DFT results

NiAs-type MnSe (P63/mmc) / HSE06+D3 / computed E_gap: 1.96 eV; vs experiment: MnSe (NaCl type, Fm-3m): band gap = 2.5 eV
Mg6Ir7Al16 (Fm-3m) / r²SCAN / computed E_gap: 0.00 eV
SrSc2S4 (Cmcm) / HSE06 / computed E_gap: 1.84 eV
Hg2Sn3S8 (R-3m) / HSE06 / computed E_gap: 1.48 eV
TbTaRu2 (Fm-3m) / r²SCAN (remark: 4f levels left out) / computed E_gap: 0.00 eV
RbK3Nb3SbO12 (R-3m) / HSE06 / computed E_gap: 4.85 eV
Zr4RuCu (I422) / GGA-PBEsol / computed E_gap: 0.00 eV
Zn2GeSe4 (I-42m) / HSE06 / computed E_gap: 2.55 eV
aluminum monoselenide (P63/mmc) / HSE06 / computed E_gap: 2.34 eV
HfTiS4 (P-3m1) / HSE06 / computed E_gap: 1.21 eV
willemite-II silicon nitride / r²SCAN / computed E_gap: 4.74 eV; vs experiment: Si3N4 (amorphous): band gap = 5.0 eV (approximate value)
Li3Cu3Nb2S8 (I213) / HSE06 / computed E_gap: 2.99 eV
Na2CuBN2 (I4/mmm) / HSE06 / computed E_gap: 2.51 eV
Tb5O4I3Cl4 (P3) / HSE06 (remark: 4f levels left out) / computed E_gap: 3.98 eV
Rb2UTiO6 (R3m) / r2SCANh / computed E_gap: 3.07 eV
Cs3PtAu2 (P63/mmc) / GGA-PBEsol / computed E_gap: 0.00 eV
KCa3NbN4 (I41/a) / r2SCANh / computed E_gap: 2.71 eV
LiLa2VO6 (P21/c) / r²SCAN / computed E_gap: 2.19 eV
ZnBe4SeS4 (Imm2) / HSE06 / computed E_gap: 2.94 eV
LiNbS2 (R3m) / evGW0 / computed E_gap: 1.06 eV
RbScW2O8 (P-3m1) / HSE06 / computed E_gap: 5.75 eV
Ir2ZnAl (Fm-3m) / r²SCAN / computed E_gap: 0.00 eV
CuNbCl6 (Cm) / r2SCAN+D4 / computed E_gap: 1.29 eV
zircon-type cerium(IV) silicate / r²SCAN / computed E_gap: 1.85 eV